DFT results

| Formula | System | Theory | Remark | Result |
|---|---|---|---|---|
| α-cristobalite SiO2(101) terminated by 4.9 non-geminal single silanol groups per nm² | reaction O-H* + SiMe3(OMe) + MeNH2 → O-SiMe3* + MeOH + MeNH2 (first ligand exchange), A = 1.63 nm² per surface cell | ωB97M-V//r2SCAN+rVV10 with a CCSD(T) cluster correction | r2SCAN+rVV10 missed its lab check on barriers; the saddle may be that of another motion | barrier height referenced to the adsorbed state 1.19 eV; ΔETS with reactants at infinite separation as reference -0.41 eV; Eb,rev referenced to the adsorbed products 1.11 eV; overall barrier height, largest energy difference between any state and a later, higher one, counting desorption 1.33 eV |
| (2×1)-reconstructed Si(100) carrying one H on every dimer atom | etch step (*Si)2(*SiH)SiF + HF(g) + HF(g) → (*Si)2SiF2 + *SiH2 + HF(g) (HF breaking the Si-Si dimer bond, with a second HF as the proton's relay), surface area of 1.18 nm² per cell | HSE06-D3(BJ)//r2SCAN+rVV10 | r2SCAN+rVV10 missed its lab check on barriers | E(TS) − E(adsorbed state) 1.54 eV; saddle-point energy relative to the separated reactants 0.91 eV |